1. CuF<sub>32</sub>Pa<sub>4</sub>Tl<sub>11</sub> [C2]: PBE0 theoretical lowest direct bandgap 4.10 eV, volumetric mass density 6.76 g/cm3
2. As<sub>3</sub>BiCa<sub>4</sub>Sr<sub>12</sub>Te<sub>10</sub> [Pm]: r²SCAN+rVV10 shear modulus μ 22 GPa, Young's modulus of elasticity 56 GPa
3. GeMo<sub>7</sub>O<sub>48</sub>Si<sub>16</sub> [P2]: r²SCAN+U formation energy -2.68 eV per atom
4. CO<sub>2</sub> [I-42d]: r²SCAN+rVV10 electron Fröhlich coupling constant α 1.53, Fröhlich polaron binding energy for electrons 236.1 meV, Fröhlich polaron mass for electrons 1.326 mₑ, static dielectric constant ε<sub>0</sub> in the Fröhlich polaron model 6.1, mean LO-phonon energy E<sub>LO</sub> 151 meV
5. HfScZn<sub>4</sub> [F-43m], neutral Zn vacancy defect: DFT (r2SCAN) vacancy-induced change in total magnetic moment -0.99 Bohr magnetons
6. Ca10As2S7 [Cmc21]: hybrid DFT (HSE06) theoretical lowest direct bandgap 1.44 eV, theoretical fundamental gap including spin–orbit effects 1.43 eV
7. HfSb<sub>2</sub>(110) [I4/mcm]: r²SCAN+rVV10 E<sub>vac</sub> − E<sub>F</sub> 4.63 eV
8. IO<sub>4</sub>Sr<sub>2</sub>V(010) [Pbcm]: DFT (r2SCAN) (remark: perhaps lowered by a distortion) γ<sub>surf</sub> 0.45 J m⁻²
9. Y17Zr20N40 [R-3m]: DFT (PBEsol) bulk modulus 176 GPa
10. AlFO(010) [Pmn2<sub>1</sub>]: DFT (r2SCAN) ionization energy 7.53 eV
11. Ag<sub>2</sub>Ca<sub>2</sub>Nd [P4/mbm]: DFT (r2SCAN) bulk modulus 41 GPa
12. Ba<sub>3</sub>I<sub>3</sub>LiSiTe<sub>4</sub>(11-21) [P6<sub>3</sub>]: DFT (r2SCAN) (remark: perhaps lowered by a distortion) γ<sub>surf</sub> 0.31 J m⁻²